DFT results

CCSD(T)//ωB97X-D3(BJ) run on the gas-phase dissociation HfCpH2 → HfCpH + H (remark: not checked against measurements; a ground state's spin is unsure; a structure keeps a stray imaginary mode) finished: D_0 = 3.12 eV
ωB97M-V//ωB97X-D3(BJ) run on gas-phase NbF4 fragmenting into NbF3 and atomic fluorine (remark: not checked against measurements; a ground state's spin is unsure) finished: D_0 = 5.69 eV
ωB97M-V//ωB97X-D3(BJ) run on gas-phase dissociation AlH(NMe3) → Al(NMe3) + H (remark: not checked against measurements) finished: D_0 = 3.22 eV
CCSD(T)//ωB97X-D3(BJ) run on gas-phase dissociation Me2NNH2 → CH3N(CH2)NH2 + H, parent molecule: 1,1-dimethylhydrazine (remark: not checked against measurements) finished: D_0 = 3.96 eV
B2GP-PLYP-D3(BJ)//ωB97X-D3(BJ) run on gas-phase dissociation Hf(OtBu)4 → Hf(OtBu)3 + OtBu (remark: not checked against measurements) finished: D_0 = 5.38 eV
B2GP-PLYP-D3(BJ)//ωB97X-D3(BJ) run on the gas-phase dissociation GeF3I → GeF3 + I (remark: not checked against measurements) finished: D_0 = 2.77 eV
ωB97M-V//ωB97X-D3(BJ) run on gas-phase SiH2(CO) fragmenting into SiH(CO) and atomic hydrogen (remark: not checked against measurements) finished: D_0 = 2.97 eV
ωB97M-V//ωB97X-D3(BJ) run on the gas-phase dissociation SbFBr2 → SbFBr + Br (remark: not checked against measurements) finished: D_0 = 2.78 eV
PBE0-D3(BJ)//ωB97X-D3(BJ) run on gas-phase dissociation SiMe3(OMe) → SiMe2(OMe) + CH3 (remark: not checked against measurements) finished: D_0 = 3.83 eV
PBE0-D3(BJ)//ωB97X-D3(BJ) run on FeBr(CO)4(g) dissociating to FeBr(CO)3(g) and CO(g) (remark: not checked against measurements; a ground state's spin is unsure) finished: D_0 = 1.09 eV
PBE0-D3(BJ)//ωB97X-D3(BJ) run on gas-phase dissociation Mg(NH2)(NEtMe) → Mg(NH2) + NEtMe (remark: not checked against measurements) finished: D_0 = 2.76 eV
CCSD(T)//ωB97X-D3(BJ) run on the gas-phase dissociation CF3COF → CF3CO + F, parent molecule: trifluoroacetyl fluoride (remark: not checked against measurements) finished: D_0 = 5.05 eV